Pm-3m HoTl(100) on Fm-3m Co2FeAl(100) by r²SCAN+rVV10 => work of separation 3.80 J/m², shortest distance across 2.44 Å, contact potential -0.768 eV
cubic K2SnCl6 (110)/cubic Si (110), lattice match 2 by r²SCAN+rVV10 with HSE06 band edges => valence offset (film less substrate) -3.50 eV, conduction offset (film less substrate) -0.923 eV
rhombohedral AlF3 (01-12) on tetragonal CuBS2 (101) by r²SCAN+rVV10 => work of separation 0.503 J/m², shortest distance across 2.09 Å, interface dipole 0.923 eV
P6/mmm TaB2(10-11) on I-43m Ca4Al6O13(100), fit 2 by r²SCAN+rVV10 => shortest distance across 1.95 Å, interface dipole 1.05 eV
Ga2CuAgSe4 [#82] by DD-r²SCANH with spin-orbit coupling => computed band gap 1.25 eV
cubic FeNi3 (110) on cubic HfO2 (110) by r²SCAN+rVV10 with HSE06 band edges (remark: this method failed a lab check: a barrier's change between two metals on one substrate) => electron barrier 2.11 eV, hole barrier 3.32 eV
4H-SiC–a-Nb0.9Zr0.1O2.45 interface by dielectric-dependent PBE0 (remark: a learned potential made the glass) => computed insulator gap 5.38 eV
1L-BiI3/1L-InSe by r²SCAN+rVV10 => binding energy 10.0 meV/Å², spacing 3.66 Å, interface dipole -0.00808 eV
1L-GaS/1L-MoTeS by r²SCAN+rVV10 with HSE06 band edges => electron barrier from the lower sheet into the upper 1.21 eV
P63/mmc MoTe2(0001) on P63/mmc GaS(0001) by r²SCAN+rVV10 => work of separation 0.292 J/m², shortest distance across 3.90 Å, interface dipole 0.0669 eV
β-Al0.25Ga1.75O3/β-Ga2O3 on β-AlIn0.5Ga0.5O3(010) by a dielectric-dependent hybrid + spin-orbit coupling (remark: this method failed a lab check: barrier for holes) => hole barrier from the first layer into the second 0.0355 eV
GaN–a-Al0.8Nb0.2O1.7 interface by r²SCAN with hybrid band edges (remark: a learned potential made the glass; this method failed a lab check: barrier for electrons) => electron barrier 2.11 eV
trigonal MgBr2 (0001)/cubic AlAs (110) by r²SCAN+rVV10 with HSE06 band edges => valence offset (film less substrate) -2.16 eV, conduction offset (film less substrate) 1.32 eV
tetragonal NbAs (001) on cubic BP (110) by r²SCAN+rVV10 with HSE06 band edges (remark: this method failed a lab check: a barrier's change between two metals on one substrate) => electron barrier 1.35 eV, hole barrier 0.605 eV
cubic Li (110) on cubic Cr3Si (100), lattice match 2 by r²SCAN+rVV10 => work of separation 2.22 J/m², shortest distance across 2.59 Å, contact potential -1.61 eV
cubic GaP (110)/SiC (110) (F-43m) by r²SCAN+rVV10 with HSE06 band edges => valence offset (film less substrate) 0.784 eV, conduction offset (film less substrate) 0.773 eV
VNiTe2 [#53] by r2SCAN meta-GGA => smallest cell that fits Ge(001) within 2% 241 Å², strain at the best simple match to Ge(001) 5.9 %
tetragonal RbAlF4 (001) on monoclinic InTaO4 (110), lattice match 2 by r²SCAN+rVV10 => work of separation 0.304 J/m², shortest distance across 2.71 Å, interface dipole -1.27 eV
rhombohedral GaGeTe (0001)/hexagonal Mg3BN3 (10-10) by r²SCAN+rVV10 with HSE06 band edges => valence offset (film less substrate) 0.503 eV, conduction offset (film less substrate) -1.27 eV
rhombohedral Bi2Se3 (0001) on monoclinic TaON (100) by r²SCAN+rVV10 => work of separation 0.282 J/m², shortest distance across 2.84 Å, interface dipole -0.368 eV
cubic YPd3 (100) on orthorhombic Sr2GeSe4 (010) by r²SCAN+rVV10 => shortest distance across 2.40 Å, interface dipole 1.63 eV
tetragonal Ca4P2O (001)/cubic SrO (100) by r²SCAN+rVV10 with HSE06 band edges => valence offset (film less substrate) 2.37 eV, conduction offset (film less substrate) -0.369 eV
hexagonal CdSe (10-10) on tetragonal GeO2 (100) by r²SCAN+rVV10 => work of separation 0.338 J/m², shortest distance across 2.99 Å, interface dipole -0.707 eV
junction between Cd0.5625Zn0.4375Se and Hg0.25Zn0.1875Mg0.5625Se on a (001) InP substrate by HSE06 + spin-orbit coupling => electron barrier from the first layer into the second 0.114 eV, hole barrier from the first layer into the second 0.208 eV, computed first layer's gap 1.68 eV, computed second layer's gap 2.01 eV